Calculated properties

[r2SCAN+rVV10] Cu3Au-type CrPt3, substitutional Re on the Cr site (ReCr), site fraction 1/8: density of states within about 0.4 eV of the Fermi energy = 0.986 states/eV per atom, DOS spin polarization near EF = 49.52 %, total magnetic moment per cell = 22.78 μB, highest spin moment of any atom = 3.293 μB
[SG4] alpha-YSF (space group P4/nmm), (100) surface, 20.5 Å film: EA = 4.0 eV
[HSE06] ScAlO3 perovskite (space group Pnma): B0 = 229 GPa [observed: bulk modulus = 218 GPa (GdFeO3-type perovskite, isothermal, from high-pressure compression)]
[PBEsol] SmCoGe, (100)-oriented film, slab thickness of about 11 Å: length of lattice vector a = 4.316 angstrom, cell parameter along the b axis = 6.556 angstrom, average distance from each atom to its closest neighbor = 2.471 angstrom, distance between the outermost atomic planes = 10.04 angstrom